| Crystal | System | Functional | Remark | Result |
|---|---|---|---|---|
| wurtzite AlN | carbon–vacancy complex (C_N–V_N), charge +3, spin 1/2, about Cs symmetry, nucleus: C with 4 Al at 1.89 to 2.08 Å, part of the defect and with the most spin | r2SCAN on HSE06 geometries | - | net spin on the atom (in its Voronoi cell) 0.620 electrons |
| amorphous Al2O3 with 7.2 OH per 100 Å² of surface | HfCl4 adsorbed on a full inhibitor layer of butylphosphonic acid (bound by BuPO3H2 + OH* → PC4H10O3* + H2O; 5.4 per nm²), 1.11 nm² periodic slab model | transition-state theory on HSE06-D3(BJ)//r2SCAN+rVV10 | not checked against measurements; one patch of a glass that a learned potential made; the reference layer relaxed to a lower form; the slab has a lower form; with estimated vibrations | log10 of the rate constant of molecular desorption in s⁻¹ (150 °C) 12.0; log10 of the rate constant of molecular desorption in s⁻¹ (250 °C) 12.9 |
| amorphous SiOₓ with x = 1.75 (modelled as Si40O70) | one H2 molecule, at one cell's lowest site, centred 3.07 Å from the nearest atom of the undisturbed glass, closest contact H to O 2.85 Å, at rest | r2SCAN+rVV10 | the glass is a bond-switching model | Bader charge of the molecule 0.00 e; bond length in the molecule 0.746 Å; largest displacement of an atom of the glass 0.02 Å; strain energy of the glass 0.00 eV |
| Si(100)-(2×1), with one OH and one H on each dimer, and every OH on the same side of the row | band of the O-H stretch of OH bonded to Si (4 modes per cell), 1.2 nm² cell | rev-vdW-DF2 | - | harmonic wavenumber (intensity-weighted mean) 3650 cm-1 |